Task: estimate the r2SCAN+rVV10 result for 6-layer WSe$_{2}$ stacked AbA BcB CaC BcB AbA BcB from bottom to top (bottom-up stacking notation, uppercase anions) (remark: not checked against measurements).
Answer: ΔV (electrostatic potential averaged over atomic sites, layer 5 − layer 4, counted from the bottom) 48.1 mV, net electron transfer from layer 4 to the overlying layer 5 -1.48 ×10¹² cm⁻², ΔV (electrostatic potential averaged over atomic sites, layer 6 − layer 5, counted from the bottom) -54.4 mV and net electron transfer from layer 5 to the overlying layer 6 1.54 ×10¹² cm⁻²